Calculated properties

When monoclinic Hf2NbO8Ti (Cm, no. 8) is calculated with DFT (LDA), the computed Eg is 0.0 eV.
When cubic Fe2Pt (Fd-3m, no. 227) (moments at tetrahedral angles) is calculated with DFT-PBEsol, the computed Eg is 0.0 eV.
We ran DFT-PBEsol on monoclinic Ba2MnO8P2 (C2/m, no. 12) ((001)-plane biaxial strain: -1.6%) and found that its computed Eg is 0.5 eV.
We ran HSE06+D3(BJ) on triclinic C6H16Al2Cl4N2 (P-1, no. 2) (pressure: 0.5 GPa) and found that its computed Eg is 7.0 eV.